r2SCAN predicts that Rb2Zn(SO4)2·6H2O in P21/c has an electron effective mass me* at 6° from c of 0.50 m₀, an effective electron mass at 6° to the a* axis of 0.52 m₀ and an effective mass of electrons along the crystallographic b axis of 0.53 m₀.
r2SCAN predicts that Au2Ag3Cu4 in C2/m has a Cu 3d projected DOS at the Fermi level (states/eV per Cu atom) of 0.097, an Ag 4d projected DOS at the Fermi level (states/eV per Ag atom) of 0.046 and an Au 5d projected DOS at the Fermi level (states/eV per Au atom) of 0.067.
r2SCAN predicts that PdY2Ge3 in Pmm2 has an interband contribution to ε2 at 0.5 eV of 29, an interband contribution to ε2 at 0.75 eV of 39, an interband contribution to ε2 at 1 eV of 24, an interband contribution to ε2 at 1.25 eV of 22, an interband contribution to ε2 at 1.5 eV of 24 and an interband contribution to ε2 at 2 eV of 19.
r2SCAN+rVV10 gives BiLiCs2Cl6 in Fm-3m a number of 5p electrons per cesium atom in filled states of 6.0, an occupied Cs 5p band centre relative to the VBM of -6.35 eV, a number of 6s electrons per bismuth atom in filled states of 2.0, an occupied Bi 6s band centre relative to the VBM of -8.76 eV, a number of 6p electrons per bismuth atom in filled states of 1.8 and a number of 3p electrons per chlorine atom in filled states of 5.6.
r2SCAN shifted to the HSE06 gap gives YSeO4Cl in C2/m an optical absorption edge at 1 μm⁻¹ (direct transitions only) of 5.06 eV, a theoretical blueshift of the absorption onset from the bandgap of 0.44 eV, an optical absorption edge at 10 μm⁻¹ (direct transitions only) of 6.12 eV, a direct contribution to the absorption coefficient at 589 nm of 0.00 per μm and a theoretical maximum power conversion efficiency of a 0.5 μm thick solar cell from direct absorption of 0.0 %.
r2SCAN gives Sr2MnN2 in C2/m a hull distance of 34 meV per atom, an E_coh of 4.07 eV/atom and a mass per unit volume of 4.71 g/cm3.
r2SCAN predicts that In3Hf2Sc in P4/mmm has a bulk modulus B of 94 GPa.
r2SCAN gives ordered W0.375Mo0.625 in Pmm2 an average W Bader charge of -0.08 e and an average Mo Bader charge of 0.05 e.
r2SCAN predicts that Bi2Zr8S in C2/m has a number of 3p electrons per sulfur atom in filled states of 4.5 and a centre of gravity of the occupied S 3p states with respect to the Fermi energy of -5.76 eV.
r2SCAN gives RhMg3La in P21/m a ρλ product along the least favorable axis of 31.4 ×10⁻¹⁶ Ω m².
r2SCAN shifted to the HSE06 gap predicts that TiSrGeO5 in P21/c has an optical absorption edge at 1 μm⁻¹ (direct transitions only) of 4.79 eV, a theoretical blueshift of the absorption onset from the bandgap of 0.20 eV, an optical absorption edge at 10 μm⁻¹ (direct transitions only) of 5.02 eV, a direct contribution to the absorption coefficient at 589 nm of 0.00 per μm and a theoretical maximum power conversion efficiency of a 0.5 μm thick solar cell from direct absorption of 0.0 %.
r2SCAN predicts that CuCaF6 in R-3m has a mean atomic volume of 11.4 Å³/atom.